Calculated properties

Cs3PuO4(OH)2·H2O [P21/c, No. 14]
functional: r²SCAN shifted to the HSE06 gap
onset of direct absorption at 1 per μm: 4.18 eV
theoretical onset above band gap: 0.42 eV
onset of direct absorption at 10 per μm: 4.26 eV
direct absorption at 589 nm: 0.00 per μm
efficiency of an ideal solar cell 0.5 μm thick by direct absorption: 0.0 %

BiAsO4 [Cmcm]
functional: r²SCAN shifted to the HSE06 gap with spin–orbit coupling
onset of direct absorption at 1 per μm: 4.35 eV
theoretical onset above band gap: 0.10 eV
onset of direct absorption at 10 per μm: 4.39 eV
direct absorption at 589 nm: 0.00 per μm
efficiency of an ideal solar cell 0.5 μm thick by direct absorption: 0.0 %

TlPbSbCl6 [P-31c]
functional: r²SCAN+rVV10 shifted to the HSE06 gap
onset of direct absorption at 1 per μm: 3.35 eV
theoretical onset above band gap: 0.10 eV
onset of direct absorption at 10 per μm: 3.87 eV
direct absorption at 589 nm: 0.00 per μm
efficiency of an ideal solar cell 0.5 μm thick by direct absorption: 2.0 %

C16H16N2O [P-1, No. 2]
functional: r²SCAN+rVV10 shifted to the HSE06 gap
onset of direct absorption at 1 per μm: 3.08 eV
theoretical onset above band gap: 0.09 eV
onset of direct absorption at 10 per μm: 3.08 eV
direct absorption at 589 nm: 0.00 per μm
efficiency of an ideal solar cell 0.5 μm thick by direct absorption: 3.4 %

C6H8MnN2O4S [Cmcm, No. 63]
functional: r²SCAN+rVV10 shifted to the HSE06 gap
onset of direct absorption at 1 per μm: 4.11 eV
theoretical onset above band gap: 0.00 eV
onset of direct absorption at 10 per μm: 4.31 eV
direct absorption at 589 nm: 0.00 per μm
efficiency of an ideal solar cell 0.5 μm thick by direct absorption: 0.0 %

PbSnCl6 [R-3]
functional: r²SCAN+rVV10 shifted to the HSE06 gap
onset of direct absorption at 1 per μm: 3.74 eV
theoretical onset above band gap: 0.19 eV
onset of direct absorption at 10 per μm: 3.76 eV
direct absorption at 589 nm: 0.00 per μm
efficiency of an ideal solar cell 0.5 μm thick by direct absorption: 0.4 %

lithium hafnium zirconium nitride Li6Hf2ZrN6 [P-31m, No. 162]
functional: r²SCAN shifted to the HSE06 gap
onset of direct absorption at 1 per μm: 3.69 eV
theoretical onset above band gap: 0.82 eV
onset of direct absorption at 10 per μm: 3.79 eV
direct absorption at 589 nm: 0.00 per μm
efficiency of an ideal solar cell 0.5 μm thick by direct absorption: 0.5 %

Na3Cu(NO3)(P2O7)·3H2O [P21/m, No. 11]
functional: r²SCAN shifted to the HSE06 gap
onset of direct absorption at 1 per μm: 4.52 eV
theoretical onset above band gap: 0.01 eV
onset of direct absorption at 10 per μm: 4.55 eV
direct absorption at 589 nm: 0.00 per μm
efficiency of an ideal solar cell 0.5 μm thick by direct absorption: 0.0 %

bismuth iron molybdenum oxide Bi3FeMo2O12 [C2/c, No. 15]
functional: r²SCAN+U shifted to the HSE06 gap
onset of direct absorption at 1 per μm: 3.60 eV
theoretical onset above band gap: 0.03 eV
onset of direct absorption at 10 per μm: 3.87 eV
direct absorption at 589 nm: 0.00 per μm
efficiency of an ideal solar cell 0.5 μm thick by direct absorption: 0.9 %

francium lead chloride Fr2PbCl4 [I4/mmm, No. 139]
functional: r²SCAN+rVV10 shifted to the HSE06 gap
onset of direct absorption at 1 per μm: 3.31 eV
theoretical onset above band gap: 0.00 eV
onset of direct absorption at 10 per μm: 3.92 eV
direct absorption at 589 nm: 0.00 per μm
efficiency of an ideal solar cell 0.5 μm thick by direct absorption: 2.2 %

bismuth fluoride BiF3 [P63/mmc, No. 194]
functional: r²SCAN shifted to the HSE06 gap
onset of direct absorption at 1 per μm: 6.79 eV
theoretical onset above band gap: 0.02 eV
onset of direct absorption at 10 per μm: 6.83 eV
direct absorption at 589 nm: 0.00 per μm
efficiency of an ideal solar cell 0.5 μm thick by direct absorption: 0.0 %

NaH2I [Pmmn, No. 59]
functional: r²SCAN shifted to the HSE06 gap with spin–orbit coupling
onset of direct absorption at 1 per μm: 4.85 eV
theoretical onset above band gap: 0.04 eV
onset of direct absorption at 10 per μm: 5.78 eV
direct absorption at 589 nm: 0.00 per μm
efficiency of an ideal solar cell 0.5 μm thick by direct absorption: 0.0 %

RbCrUO6(OH)·H2O [P21/c, No. 14]
functional: r²SCAN shifted to the HSE06 gap
onset of direct absorption at 1 per μm: 3.86 eV
theoretical onset above band gap: 0.02 eV
onset of direct absorption at 10 per μm: 4.09 eV
direct absorption at 589 nm: 0.00 per μm
efficiency of an ideal solar cell 0.5 μm thick by direct absorption: 0.1 %

MgSiF6 [R-3, No. 148]
functional: r²SCAN shifted to the HSE06 gap
onset of direct absorption at 1 per μm: 10.96 eV
theoretical onset above band gap: 0.55 eV
onset of direct absorption at 10 per μm: 11.32 eV
direct absorption at 589 nm: 0.00 per μm
efficiency of an ideal solar cell 0.5 μm thick by direct absorption: 0.0 %

barium copper fluoride BaCuF4 [Cmc21, No. 36]
functional: r²SCAN shifted to the HSE06 gap
onset of direct absorption at 1 per μm: 4.52 eV
theoretical onset above band gap: 0.07 eV
onset of direct absorption at 10 per μm: 4.67 eV
direct absorption at 589 nm: 0.00 per μm
efficiency of an ideal solar cell 0.5 μm thick by direct absorption: 0.0 %

C6H6F4N2O3 [P21, No. 4]
functional: r²SCAN+rVV10 shifted to the HSE06 gap
onset of direct absorption at 1 per μm: 4.36 eV
theoretical onset above band gap: 0.00 eV
onset of direct absorption at 10 per μm: 4.48 eV
direct absorption at 589 nm: 0.00 per μm
efficiency of an ideal solar cell 0.5 μm thick by direct absorption: 0.0 %

Na2Co(PO4)F [Pbcn, No. 60]
functional: r²SCAN+U shifted to the HSE06 gap
onset of direct absorption at 1 per μm: 4.96 eV
theoretical onset above band gap: 0.09 eV
onset of direct absorption at 10 per μm: 6.79 eV
direct absorption at 589 nm: 0.00 per μm
efficiency of an ideal solar cell 0.5 μm thick by direct absorption: 0.0 %

ErYNCl3 [C2/m, No. 12]
functional: r²SCAN+rVV10 shifted to the HSE06 gap
remark: 4f levels left out
onset of direct absorption at 1 per μm: 3.93 eV
theoretical onset above band gap: 0.79 eV
onset of direct absorption at 10 per μm: 4.68 eV
direct absorption at 589 nm: 0.00 per μm
efficiency of an ideal solar cell 0.5 μm thick by direct absorption: 0.1 %

Li2AcInS4 [I-42m]
functional: r²SCAN shifted to the HSE06 gap
onset of direct absorption at 1 per μm: 3.92 eV
theoretical onset above band gap: 0.46 eV
onset of direct absorption at 10 per μm: 4.07 eV
direct absorption at 589 nm: 0.00 per μm
efficiency of an ideal solar cell 0.5 μm thick by direct absorption: 0.1 %

manganese chromium tantalum oxide Mn2CrTaO6 [R3, No. 146]
functional: r²SCAN+U shifted to the HSE06 gap
onset of direct absorption at 1 per μm: 3.93 eV
theoretical onset above band gap: 0.09 eV
onset of direct absorption at 10 per μm: 4.28 eV
direct absorption at 589 nm: 0.00 per μm
efficiency of an ideal solar cell 0.5 μm thick by direct absorption: 0.1 %

cesium lanthanum indium bromide CsLaIn2Br6 [R3, No. 146]
functional: r²SCAN+rVV10 shifted to the HSE06 gap
onset of direct absorption at 1 per μm: 4.07 eV
theoretical onset above band gap: 0.26 eV
onset of direct absorption at 10 per μm: 4.21 eV
direct absorption at 589 nm: 0.00 per μm
efficiency of an ideal solar cell 0.5 μm thick by direct absorption: 0.0 %

yttrium bismuth iron oxide YBiFe2O6 [R3, No. 146]
functional: r²SCAN+U shifted to the HSE06 gap
onset of direct absorption at 1 per μm: 3.27 eV
theoretical onset above band gap: 0.18 eV
onset of direct absorption at 10 per μm: 3.52 eV
direct absorption at 589 nm: 0.00 per μm
efficiency of an ideal solar cell 0.5 μm thick by direct absorption: 2.2 %

BaY3F11 [P-1]
functional: r²SCAN shifted to the HSE06 gap
onset of direct absorption at 1 per μm: 9.57 eV
theoretical onset above band gap: 0.08 eV
onset of direct absorption at 10 per μm: 10.25 eV
direct absorption at 589 nm: 0.00 per μm
efficiency of an ideal solar cell 0.5 μm thick by direct absorption: 0.0 %

sodium manganese indium chloride NaMnIn2Cl5 [Cmc21, No. 36]
functional: r²SCAN+U+rVV10 shifted to the HSE06 gap
onset of direct absorption at 1 per μm: 3.20 eV
theoretical onset above band gap: 0.02 eV
onset of direct absorption at 10 per μm: 3.93 eV
direct absorption at 589 nm: 0.00 per μm
efficiency of an ideal solar cell 0.5 μm thick by direct absorption: 2.8 %